DFT results

MoTe4W in P-6m2 was studied in rev-vdW-DF2, where its electron effective mass equals 0.47 m_e. O3ScY in P3m1 was studied in PBE (remark: doubtful: the cell is unstable against strain in DFT), where its elastic constant C11 equals 241.3 GPa, its elastic constant C12 equals 146.3 GPa, its elastic constant C13 equals 89.97 GPa, its elastic constant C33 equals 153.6 GPa and its elastic constant C44 equals 71.00 GPa. MnFe4 in I4/mmm was studied in SCAN, where its density of states within about 0.2 eV of the Fermi level equals 0.827 states/eV per atom, its spin polarisation near the Fermi level equals -49.98 % and its largest spin moment on one atom equals 3.012 μB. Within r2SCAN+rVV10, VPbSSe3 in P3m1 is found to have a theoretical band gap of 0.00 eV. Within PBE, HfN3Ti2 in C2/c is found to have a volume of 10.4 Å³/atom. C4Hf3Nb in Pm-3m (at p = 4 GPa) was studied in PET-MAD-S 1.6 (machine-learned potential), where its volume equals 11.9 Å³/atom. Within PBEsol, N2Sr2Zn in I4/mmm (-1% biaxial strain parallel to (001)) is found to have a strain normal to the (001) plane of 0.456 %. Measurements on unstrained MgO (Fm-3m) find a refractive index of 1.715 (at 1529.52 nm, 296.45 K). Measurements on unstrained MgO (rocksalt, Fm-3m) find an electronic permittivity of 2.94. Within LDA, magnesium oxide (MgO) ([111] axis strained by -2.4%, remaining dimensions unchanged) is found to have a lowest optical phonon at the zone centre (negative if imaginary) of 435.4 cm⁻¹, a mean electronic relative permittivity of 3.073, a long-wavelength refractive index (mean over directions) of 1.753 and a birefringence (extraordinary less ordinary index) of -0.009. Within PET-MAD-S 1.6 (machine-learned potential), MoN3W2 in P-6m2 (+1% biaxial strain parallel to (0001)) is found to have an energy relative to the unstrained cell of 3.234 meV/atom and a mean in-plane stress, positive in tension of 4.955 GPa. Within PBEsol, Ag9AuGeIn in Pm is found to have a volume of 17.1 Å³/atom. Within LDA, MgSe2Zn in Pmc21 is found to have an electron effective mass of 0.14 m_e. A nanosheet of lead(II) oxide (PbO) (in-plane εxx = εyy = +0.5%) was studied in PBE (remark: without LO-TO splitting), where its highest zone-center phonon equals 448 cm-1. Within HSE06@PBE, KNaNbO6Sb in F-43m (+1.5% biaxial strain parallel to (110)) is found to have a theoretical band gap of 3.85 eV. Within PET-OMat-S (machine-learned potential), GaScO3 in R-3c is found to have a volume of 12.0 Å³/atom. Within RPBE, N4Ti7Zr in Amm2 is found to have a theoretical band gap of 0.00 eV. Al3GaO6 in R-3 was studied in PBE, where its lattice constant a equals 4.926 Å, its lattice constant c equals 13.69 Å, its density equals 4.271 g/cm³ and its mean distance to the nearest neighbour equals 1.879 Å.